Q: What does HSE06 give for an O vacancy with added N near the interface of orthorhombic Hf0.5Zr0.5O2(100) on amorphous SiO2 (offset 0.7 Å from interface no. 1 toward the interior of the orthorhombic Hf₀.₅Zr₀.₅O₂) (remark: one site in one model; shallow levels aren't counted; includes a wider rearrangement of the stack; its depth differs with its charge)?
A: The thermodynamically stable charge state at EF = E_VBM of orthorhombic Hf₀.₅Zr₀.₅O₂ is 4 e and the lowest-energy charge state with the Fermi level at the conduction-band minimum of orthorhombic Hf₀.₅Zr₀.₅O₂ is -1 e.